We ran PBEsol on Hf2VPd2 [I4/mmm] (remark: doubtful: the cell and its end members may not have kept one structure) and found that its formation energy referenced to the I4/mmm phases of V3Pd2 and Hf3Pd2 is -25.16 meV atom⁻¹.